DFT results

compound & space group & functional & remark & result \\
\hline
Sr$_{2}$NbVO$_{6}$ & I4$_{1}$/amd & r2SCAN & - & K$_{0}$ 172 GPa \\
AlTiNS$_{2}$ & P$\bar{6}$m2 & r²SCAN+rVV10 & - & crystal density 3.27 g/cc; signed distance to the hull of all other phases (positive above) 342 meV/atom; cohesive energy (E$_{coh}$) 5.16 eV/atom; electronic density of states at the Fermi level N(E$_{F}$) 0.55 per eV per atom \\
pyrite-type ZnSe$_{2}$ & - & r2SCAN & - & magnetization M 0.00 Bohr magnetons per atom \\
LiMoO$_{2}$ & R$\bar{3}$m & r²SCAN+U & - & formation energy from the elements -2.06 eV/atom \\
Na4Li2Co2O5 & P42/mnm & r²SCAN+U & - & formation energy from the elements -1.40 eV/atom \\
Tl$_{8}$PbInTe$_{6}$ & I4/m & r²SCAN+rVV10 & - & shear modulus G 16.3 GPa; E-modulus 42 GPa \\
MgCr2As2 & P42/nmc & r²SCAN+rVV10 & - & max. atomic moment 3.07 μB; saturation magnetisation μ_0M_s 0.00 T; Fermi-level spin polarization magnitude 0.00 %; min(E$_{non}$-FM) − E$_{FM}$ -86 meV per magnetic atom \\
YPdPt$_{6}$Al$_{4}$ & P$\bar{6}$m2 & the RPA on formation and cohesion (on r²SCAN's orbitals) & - & E$_{coh}$ (RPA) 5.51 eV/atom; RPA-calculated E$_{form}$ -0.99 eV/atom \\
Ca$_{6}$Mg$_{3}$Al & P2$_{1}$/m & HSE06 & - & computed E$_{g}$ 0.00 eV \\
NbTeF$_{2}$ & P$\bar{1}$ & r²SCAN+rVV10 & - & crystal density 5.88 g/cc; signed distance to the hull of all other phases (positive above) 43 meV/atom; cohesive energy (E$_{coh}$) 4.97 eV/atom \\
CaSc$_{2}$O$_{4}$ & Pnma & r2SCAN & - & K$_{0}$ 158 GPa \\
LiMo$_{4}$Co$_{5}$Ge$_{5}$ & I$\bar{4}$ & r²SCAN+rVV10 & - & K$_{0}$ 190 GPa \\
Mn$_{4}$AlSnGe & P4/nmm & r2SCAN & the magnetic order is undecided & max. atomic moment 3.91 μB; saturation magnetisation μ_0M_s 0.00 T; Fermi-level spin polarization magnitude 0.00 %; min(E$_{non}$-FM) − E$_{FM}$ -59 meV per magnetic atom \\
MgMnV(PO$_{4}$)$_{2}$F$_{2}$ & P$\bar{1}$ & r²SCAN+U & - & V/N 11.8 Å3/atom \\
Cu2Ni2O5 & C2/m & r²SCAN+U & - & formation energy from the elements -0.87 eV/atom \\
BiCu$_{4}$O$_{4}$ & P1 & r²SCAN+rVV10 & - & max. atomic moment 0.60 μB; saturation magnetisation μ_0M_s 0.00 T; min(E$_{non}$-FM) − E$_{FM}$ -40 meV per magnetic atom \\